Computed values

| formula | symmetry | case | functional | remark | binding energy to the dislocation in charge state +1 (positive = attractive) [eV] | binding energy to the dislocation in charge state +2 (positive = attractive) [eV] | binding energy to the dislocation in charge state 0 (positive = attractive) [eV] |
|---|---|---|---|---|---|---|---|
| carborundum | F-43m | C_i at the Si core of the Lomer edge dislocation, Burgers vector 1/2⟨110⟩, line along ⟨110⟩, glide plane (001), core structure: 5/7 ring, one defect per 12.3 Å of line | DFT (r2SCAN) | this method missed its lab check in Si; the crystal between the cell's cores is strongly sheared | 3.97 | 3.68 | 4.37 |